First-principles data

- NbTi3O8 [C2/m], +1.2% biaxial strain in the (100) plane: PET-MAD-S 1.6 (machine-learned potential) volume 10.9 Å³/atom